DFT results

NpBrClF in R3m by r2SCAN+rVV10 -> electron mass (in the ab plane) 33 m_e